First-principles data

Task: estimate the SevenNet-0 (machine-learned potential) result for Al₄NiCoRu₂ in R3̄m.
Answer: lowest zone-center optical phonon frequency (negative if imaginary) 100.3 cm^-1

Q: What does DFT-PBE give for Zn₂MgO₃ in Imm2 (biaxially strained by +3% in the (001) plane, cell otherwise fixed)?
A: The lowest zone-center optical phonon frequency (negative if imaginary) is 120.8 cm^-1, the ⟨ε_∞⟩ is 4.268 and the directionally averaged long-wavelength refractive index is 2.066.